DFT results

We ran r2SCAN+rVV10 on Pt(100) [Fm-3m]/YB4(001) [P4/mbm] and found that its work of separation is 4.99 J/m², its shortest distance across is 2.10 Å and its contact potential is 2.54 eV.

When CaTe(100) [Fm-3m]/SrO(100) [Fm-3m] is calculated with r2SCAN+rVV10, the work of separation is 0.478 J/m², the shortest distance across is 2.24 Å and the interface dipole is 1.64 eV.

We ran r2SCAN+rVV10 on BaCu2Se2(100) [Pnma]/InGaP2(112) [P-4m2] [zincblende (110)] and found that its work of separation is 1.29 J/m², its shortest distance across is 2.18 Å and its interface dipole is -0.0959 eV.

When Ga2InN3 (space group Cmc2_1) is calculated with hybrid DFT (HSE06), the least vertical distance from the electrons' band to the next, near its edge, in HSE06, up to 5 eV is 2.64 eV.

When Sr(0001) [P6_3/mmc]/GaP(110) [F-43m] is calculated with r2SCAN+rVV10, the shortest distance across is 2.91 Å and the interface dipole is -2.00 eV.

We ran HSE06 with r2SCAN's spin-orbit shift on a Bi2Te3/SiH van der Waals heterostructure and found that its calculated lower sheet's gap is 2.91 eV.

When a PtS2/GeH van der Waals heterostructure is calculated with r2SCAN+rVV10 with HSE06 band edges (remark: this method failed a lab check: barrier for holes), the hole barrier from the lower sheet into the upper is 1.79 eV.

When LaZn5(10-10) [P6/mmm]/BaSb2O6(10-12) [P-31m] is calculated with r2SCAN+rVV10 (remark: this method failed a lab check: work of separation), the work of separation is 2.49 J/m².

We ran r2SCAN+rVV10 with HSE06 band edges on CdS(0001)A [P6_3mc] on RbTmS2(0001) [R-3m], coincidence cell 3 (remark: 4f levels left out) and found that its valence offset (film less substrate) is -0.768 eV and its conduction offset (film less substrate) is -1.76 eV.

When a GaS/SiH van der Waals heterostructure is calculated with r2SCAN+rVV10 with HSE06 band edges (remark: this method failed a lab check: barrier for holes), the hole barrier from the lower sheet into the upper is 1.26 eV.

When Bi2La2Ca (space group Pnma) is calculated with DFT (r2SCAN), the mass that the first step takes up as Al is 2.2 %.

When ZnTe(110) [F-43m]/B6P(10-11) [R-3m] is calculated with r2SCAN+rVV10, the work of separation is 1.56 J/m², the shortest distance across is 2.05 Å and the interface dipole is -1.07 eV.

When Mg2Si(111) [Fm-3m]/CaZnF4(001) [I4_1/a] is calculated with r2SCAN+rVV10, the work of separation is 0.907 J/m², the shortest distance across is 1.91 Å and the interface dipole is -0.507 eV.

When LaSeF(10-10) [P6_3/mmc] on BaTiO3(100) [P4mm] is calculated with r2SCAN+rVV10 with HSE06 band edges, the valence offset (film less substrate) is 1.45 eV and the conduction offset (film less substrate) is 0.618 eV.

We ran DFT (r2SCAN) on triclinic Al11Mn4 and found that its work of adhesion to Mg(0001) by r2SCAN is 1.42 J/m², its energy of the interface with Mg(0001) by r2SCAN is 0.55 J/m² and its wetting ratio with Mg(0001) by r2SCAN is 1.166.

When BaMoO3(100) [Pm-3m]/BaPd(010) [Cmcm] is calculated with r2SCAN+rVV10, the work of separation is 1.66 J/m², the shortest distance across is 2.67 Å and the contact potential is 1.09 eV.